{"formula": "fcc Fe", "xc": "DFT (PBE)", "remark": "not the ground state", "density of states within about 0.2 eV of the Fermi level [states/eV per atom]": 1.482, "mean Fermi velocity [10⁵ m/s]": 3.764, "spin polarisation near the Fermi level [%]": 13.02, "shear modulus (Hill average) [GPa]": 141.4, "Young's modulus (Hill average) [GPa]": 347.0, "elastic constant C11 [GPa]": 338.2, "expt.": "Young's modulus = 120 GPa (austenite (fcc), 1185 K, dynamic technique), C11 = 154 GPa (γ (fcc), single crystal, 1428 K, adiabatic, approximate); Fe (Im-3m): shear modulus = 81.6 GPa (293 K)"}
{"formula": "antifluorite Mg2Pb", "xc": "DFT (PBE)", "density of states within about 0.2 eV of the Fermi level [states/eV per atom]": 0.110}